{"formula": "the reaction Al(iPr-amd)(CH3)* → Al(iPr-amd)* + CH3* on Al/Cu-terminated θ-CuAl2(101)", "case": "iPr-amd: N,N'-diisopropylacetamidinate", "xc": "rev-vdW-DF2", "stretched Al-C bond length in the TS geometry (bond breaking) [angstrom]": 2.53, "absolute value of the transition-state imaginary frequency, frozen slab [cm^-1]": 76, "net Bader charge of the adsorbate at the transition state [e]": 0.35, "ZPE correction to the forward barrier [eV]": -0.01}
{"formula": "reaction Al(C2H5)* → Al* + C2H5* on Al-terminated Al3Ti(110) precovered with 10.7 C per nm²", "case": "lateral cell area: 1.4 nm²", "xc": "rev-vdW-DF2", "remark": "the layer has a lower arrangement that the search missed; the surface itself rearranges; may include a further rebuilding of the surface", "stretched Al-C bond length in the TS geometry (bond breaking) [angstrom]": 2.23, "absolute value of the transition-state imaginary frequency, frozen slab [cm^-1]": 105, "ZPE correction to the forward barrier [eV]": -0.04}
{"formula": "reaction Al(C2H5)3* → Al(C2H5)2* + C2H5* on Al/Ni-terminated NiAl(110) precovered with 2.4 dmap per nm²", "case": "1.64 nm² cell, dmap: 1-dimethylamino-2-propoxide", "xc": "rev-vdW-DF2", "remark": "the layer has a lower arrangement that the search missed; the saddle has no imaginary mode on a rigid slab", "stretched Al-C bond length in the TS geometry (bond breaking) [angstrom]": 2.60, "net Bader charge of the adsorbate at the transition state [e]": 0.12, "ZPE correction to the forward barrier [eV]": 0.06}
{"formula": "Al(CH3)3* → Al(CH3)2* + CH3* step on acac-precovered Rh(111) (1.3 acac nm⁻²)", "case": "1.57 nm² cell, acac: acetylacetonate", "xc": "rev-vdW-DF2", "stretched Al-C bond length in the TS geometry (bond breaking) [angstrom]": 2.54, "absolute value of the transition-state imaginary frequency, frozen slab [cm^-1]": 47, "net Bader charge of the adsorbate at the transition state [e]": 0.81, "ZPE correction to the forward barrier [eV]": -0.02}
{"formula": "the reaction Al(C2H5)3* → Al(C2H5)2* + C2H5* on Al/Sc-terminated Al3Sc(111) precovered with 5.2 I per nm²", "case": "1.16 nm² cell", "xc": "rev-vdW-DF2", "remark": "the saddle has no imaginary mode on a rigid slab", "stretched Al-C bond length in the TS geometry (bond breaking) [angstrom]": 3.23, "net Bader charge of the adsorbate at the transition state [e]": -0.02, "ZPE correction to the forward barrier [eV]": 0.01}
{"formula": "reaction Al(EtCp)(CH3)* → Al(CH3)* + (EtCp)* on Al-terminated Ni2Al3(10-11)", "xc": "rev-vdW-DF2", "stretched Al-C bond length in the TS geometry (bond breaking) [angstrom]": 2.99, "absolute value of the transition-state imaginary frequency, frozen slab [cm^-1]": 21, "ZPE correction to the forward barrier [eV]": 0.01}
{"formula": "dissociation step Al(CH3)2Cl(a) → Al(CH3)Cl(a) + CH3(a) on the Al-terminated Al3Ta(110) slab with extra Al preadsorbed at an areal density of 17.2 nm⁻²", "case": "lateral cell area: 1.4 nm²", "xc": "rev-vdW-DF2", "stretched Al-C bond length in the TS geometry (bond breaking) [angstrom]": 2.54, "absolute value of the transition-state imaginary frequency, frozen slab [cm^-1]": 94, "net Bader charge of the adsorbate at the transition state [e]": -1.00, "ZPE correction to the forward barrier [eV]": -0.01}